DFT results

crystal  symmetry  theory  result  observed
Cd2SiO4  Fddd  LAK  E_f -2.15 eV per atom  -
trithorium tetranitride  No. 166  B3LYP  lattice parameter a 3.887 angstrom; cell parameter along the c axis 28.026 angstrom  a = 3.87, c = 27.39 Å (hexagonal)